Relaxed structures from a DFT study of the aqueous cleavage of the Zn-O bond of Zn(OH)(H2O)2-OIn(OH)2(H2O) (a cluster model of an oxide of In, Ga, Zn or Sn, such as IGZO or ITO) by HF; 3 further explicit waters

They can include metastable forms and fragments. Learned potentials proposed many of the starting structures.

An intermediate (1 F, 16 H, 1 In, 10 O and 1 Zn atoms, singlet), relaxed in B3LYP-D4 in a continuum of water:
29
pbc="F F F"
O 0.355 -0.983 -1.894
In 0.866 0.579 -0.496
O 2.877 -0.414 0.089
O 1.828 1.972 -1.708
O 0.036 -0.742 0.988
Zn -1.917 -1.138 0.89
O -1.107 1.675 -0.818
O -1.941 -1.796 -1.072
O -2.674 0.665 0.944
F -2.585 -2.529 1.992
O -1.193 2.128 2.583
O 1.113 1.999 1.282
O 2.358 -2.643 -1.311
H 0.379 -0.657 -2.807
H 3.643 0.057 -0.279
H 2.57 1.541 -2.159
H -1.827 1.327 -0.177
H -1.449 1.531 -1.714
H 1.342 2.899 0.998
H -2.006 -2.759 -1.16
H 2.863 -1.306 -0.359
H 0.294 -0.462 1.878
H 1.55 -2.128 -1.603
H -1.826 1.574 2.035
H -1.144 1.689 3.445
H 0.255 2.078 1.803
H -1.042 -1.523 -1.486
H -3.637 0.736 0.888
H 2.018 -3.372 -0.771

The products' complex (1 F, 16 H, 1 In, 10 O and 1 Zn atoms, singlet), relaxed in B3LYP-D4 in a continuum of water:
29
pbc="F F F"
O -0.956 0.118 -1.602
In 0.711 0.271 -0.284
O 0.739 -1.867 -0.127
O 0.656 2.56 -0.859
O -0.343 0.709 1.536
Zn -2.799 -1.925 0.88
O 1.955 0.238 -2.316
O -1.07 -2.885 1.242
O -2.77 -1.497 -1.074
F -4.288 -2.936 1.457
O -2.689 -0.095 1.693
O 2.679 0.595 0.462
O 3.141 3.118 -0.025
H -1.338 0.989 -1.784
H -0.267 -2.456 0.688
H 1.539 2.944 -0.601
H 1.508 -0.274 -3.009
H 2.826 -0.179 -2.211
H -0.006 3.042 -0.338
H -0.811 -2.856 2.176
H -2.651 -2.267 -1.65
H -0.282 1.654 1.737
H 3.794 3.189 -0.737
H -2.961 -0.064 2.622
H -1.691 0.283 1.647
H 2.679 0.431 1.417
H 1.608 -2.166 0.178
H -1.995 -0.806 -1.315
H 3.083 2.131 0.196

The reactants' complex (1 F, 16 H, 1 In, 10 O and 1 Zn atoms, singlet), relaxed in B3LYP-D4 in a continuum of water:
29
pbc="F F F"
O 0.239 3.918 -1.621
In 0.593 2.023 -0.873
O 2.109 0.738 -1.571
O 1.66 2.339 0.968
O -0.904 0.966 0.218
Zn -0.355 -0.892 0.887
O -2.069 -1.706 -0.161
O 1.276 -0.036 1.941
O 0.851 -1.452 -0.795
F -1.144 -1.243 -2.497
O -0.643 1.247 -2.694
O -1.621 -0.754 2.662
O 0.153 -2.825 1.733
H 0.697 4.564 -1.062
H 2.924 0.918 -1.079
H 1.211 3 1.515
H -1.831 -1.58 -1.131
H -2.183 -2.66 -0.036
H -2.229 0 2.596
H 2.102 -0.529 1.825
H 0.19 -1.489 -1.534
H -1.722 0.895 -0.295
H -0.602 -3.312 2.102
H -0.205 1.396 -3.546
H -0.841 0.256 -2.646
H -1.11 -0.593 3.472
H 1.468 0.915 1.613
H 1.444 -0.684 -1.061
H 0.542 -3.42 1.071
